Simulation summary

Within DFT (PBEsol), NiFe (Pm-3m) is found to have a density of electronic states g(E) within roughly 0.2 eV on either side of the Fermi level of 1.587 states/eV per atom, an average v_F of 2.636 10⁵ m/s, a spin polarisation near the Fermi level of -78.69 % and a maximum site-projected spin moment of 2.727 μ_B. As measured, Fe0.5Ni0.5 (alloy, Fm-3m) has an ordered moment of 2.6 μB (for Fe, neutron diffraction and magnetometry).
Within DFT (PBEsol), Sc4HfZrO10 (Amm2) (-1.5% biaxial strain in the (001) plane) is found to have an energy relative to the unstrained structure of 5.992 meV per atom and a mean in-plane normal stress in the tension-positive convention of -4.592 GPa.